DFT results

Compound & Symmetry & Theory & E_f [eV per atom] \\
\hline
monoclinic Nb3CuO8 & #14 & r²SCANh & -2.6 \\
orthorhombic WTaTe4 & #31 & r²SCAN+rVV10 & -0.3 \\